Computed values

| Compound | Space group | Case | Method | E_form [eV atom⁻¹] | measured |
|---|---|---|---|---|---|
| CaThPt3 | Cmmm, orthorhombic | spin-unpolarized | r²SCAN+rVV10 | -1.1 | - |
| Sr2SnF6 | P-1, triclinic | - | r²SCAN+rVV10 | -3.7 | - |
| KLiCdO2 | C2/m, monoclinic | - | r²SCAN | -1.5 | - |
| YTaON2 | Cc, monoclinic | - | r²SCAN | -2.2 | - |
| CaTe | P63/mmc, hexagonal | - | r²SCAN | -1.9 | CaTe (B1, Fm-3m): formation enthalpy = -263.6 kJ/mol (298.15 K) |
| ordered GaAlSe0.5S2.5 | Pc, monoclinic | - | optB86b-vdW | -0.9 | - |
| MoP | P-6m2, hexagonal | - | r²SCAN | -0.7 | - |
| Li2RhIr | P-3m1 | - | r²SCAN | -0.2 | - |
| Yb3SiO | Pnma, orthorhombic | - | r²SCAN+rVV10 | -1.7 | - |
| Zr2Ga6H | I4/mmm, tetragonal | - | r²SCAN | -0.3 | - |
| SiC | Pnnm, orthorhombic | - | r²SCAN | -0.3 | SiC (cubic, beta, F-43m): formation enthalpy = -65.3 kJ/mol (298.15 K) |
| MnP-type WP | Pnma, orthorhombic | - | PBEsol | -0.5 | - |
| Hg4Se3S5O28 | P1, triclinic | - | HSE06+D3 | -0.9 | - |
| Zr7Pd13 | C2/m, monoclinic | - | BEEF-vdW | -0.7 | - |
| NiOsIr2 | I4/mmm | - | r²SCAN | 0.0 | - |
| Sc4HgSi4 | Pmmn, orthorhombic | - | r²SCAN | -0.7 | - |
| LaRhSi | I41md, tetragonal | - | r²SCAN | -1.0 | - |
| pre-perovskite PbTiO3 | - | - | r²SCAN+rVV10 | -2.6 | PbTiO3 (macedonite, P4mm): formation enthalpy = -1198.7 kJ/mol (298.15 K) |
| K2NiF4-type K2ZnF4 | - | - | r²SCAN+rVV10 | -2.9 | - |
| Li3AlP2 | Cmce | - | r²SCAN | -0.9 | - |
| MnP-type MoAs | - | - | PBE | -0.2 | - |
| Ba3LaBi2 | Immm, orthorhombic | - | PBE | -0.7 | - |
| BiCd2O2(PO4) | Pnma | - | r²SCAN | -1.8 | - |
| Al2CO | Pmc21, orthorhombic | - | r²SCAN+rVV10 | -1.5 | - |
| Lu3Ir | Pnma, orthorhombic | - | r²SCAN | -0.7 | - |
| Y3Zr5C7 | Pmmm | - | r²SCAN | -0.7 | - |
| CaZn26S27 | F-43m, cubic | - | r²SCAN | -1.0 | - |
| Mg2Zr | I4/mmm, tetragonal | - | PBEsol | 0.0 | - |
| UIn3 | Pm-3m, cubic | - | r²SCAN | -0.3 | formation enthalpy = -63.7 kJ/mol (AuCu3 type, 298 K, dynamic differential calorimetry) |
| AlWO4F | C2/c, monoclinic | - | r²SCAN | -2.8 | - |
| KRh2Sb2 | I4/mmm, tetragonal | - | r²SCAN+rVV10 | -0.5 | - |
| NdNiSb | P63/mmc, hexagonal | - | PBE | -0.8 | - |